Simulation summary

| Crystal | Space group | Case | Method | Remark | Result | experiment |
|---|---|---|---|---|---|---|
| TiTe2 | R-3m | nanosheet, 2 layers | mBEEF | - | density of states within about 0.2 eV of the Fermi energy 0.403 states/eV per atom | - |
| Zr6BI12 | R-3 | neutral Zr-on-I antisite (3-fold site), 38-atom cell, from the pure elements | r²SCAN | - | formation enthalpy 4.96 eV | - |
| CoCu3Al4 (110) | P4/mmm | 10.3 Å film | r2SCAN+rVV10 | - | density of states within about 0.2 eV of the Fermi energy 0.246 states/eV per atom; near-EF spin polarization 5.17 %; maximum site-projected spin moment 1.211 Bohr magnetons | - |
| CsKZn2As2 | P-3m1 | neutral copper interstitial, 24-atom cell, from the pure elements | r²SCAN | doubtful | formation enthalpy 1.95 eV | - |
| TaMoN (110) | P4/nmm | 8.7 Å film | HSE06 | - | electron work function 3.72 eV | - |
| Ge3Si2 | I41/amd | - | HSE06 | - | computed largest eigenvalue gap in the neighborhood of the Fermi level 0.955 eV; computed ε(lowest unoccupied) − ε(highest occupied) 0.955 eV | Si0.4Ge0.6 (alloy, amorphous): optical gap 1.53 eV (film, hydrogenated (about 10 at.% H), E04 gap (absorption 10^4 cm-1), photothermal deflection spectroscopy) |
| Lu2MoO6 | I-42m | - | HSE06 | - | unit cell dimension a 4.020 Å; lattice parameter c 15.13 Å; density 7.360 g/cm3; average nearest-neighbour interatomic distance 1.967 Å; shortest interatomic distance 1.752 Å | - |
| ThCr2Si2-type HoFe2Si2 (100) | - | 3.9 Å film | GGA-PBEsol | - | E_surf 2.23 J/m² | - |
| ThCr2Si2-type BaRu2As2 (101) | - | 11.8 Å film | GGA-PBEsol | - | E_surf 1.43 J/m² | - |
| La2Pt3NiSi4 | C222 | - | BEEF-vdW | - | density of states within about 0.4 eV of the Fermi energy 0.555 states/eV per atom | - |
| MgRuCoSi (110) | F-43m | 8.2 Å film | r2SCAN+rVV10 | - | electron work function 4.27 eV | - |
| In4Se3S | P1 | - | r2SCAN+D4 | - | computed energy gap 1.41 eV | - |